Simulation summary

YSc2Al3N6 (Cm), V_N⁰ (site 1 of 6), 24-atom cell, from the pure elements
functional: PET-OMat-S+D3(BJ) (machine-learned potential)
formation energy: 4.17 eV

RhCo (P-6m2), (11-20) face, 9.3 Å film
functional: DFT (PBEsol)
magnetic moment: 1.34 μB/atom

CaPd2As2 (I4/mmm), (1 0 0) face, 6.4 Å film
functional: DFT-LDA
remark: doubtful: it includes the strain energy of another functional's geometry
surface energy: 1.13 J/m2

Lu2VAsO8 (I-4m2)
functional: r2SCANh
remark: doubtful: it includes the strain energy of another functional's geometry
energy of mixing from LuAsO4 and LuVO4 in the I41/amd structure: 0.075 meV/atom

Na3I2Br (P-6m2)
functional: PBE+D3(BJ)
hole mass (harmonic mean over directions): 0.863 m_e

In2GaAlN4 (Pm)
functional: DFT (PBE)
remark: doubtful
mean electronic relative permittivity: 7.830

WTiSe2Te2 (P-6m2), Se_Te⁰, 24-atom cell, from the pure elements
functional: DFT-LDA
remark: doubtful: it includes the strain energy of another functional's geometry
formation energy: -0.86 eV

Hf2S2SeTe, freestanding sheet
functional: DFT (PBE)
lattice constant a: 3.750 Å
lattice constant b: 6.500 Å
mean distance to the nearest neighbour: 2.626 Å
height between the outermost atoms: 3.272 Å
mean distance from Hf to its 6 nearest neighbours: 2.672 Å

InGa3P2As2 (Fmm2)
functional: r2SCAN meta-GGA
highest zone-centre vibration of the computed cell: 354.9 cm⁻¹
energy of mixing from In2PAs and Ga2PAs in the P-4m2 structure: 13.79 meV/atom

Ge7Si5 (P1)
functional: DFT (PBE)
calculated widest gap near the Fermi level: 0.421 eV
calculated gap between filled and empty levels: 0.421 eV

antifluorite Na2O, (1 1 1) face, 19.2 Å film
functional: DFT (PBEsol)
calculated band gap: 1.71 eV

ordered Ge0.25Si0.75 (P3m1), (11-20) face, 11.7 Å film, hydrogen-capped
functional: DFT (PBE)
electron affinity: 3.42 eV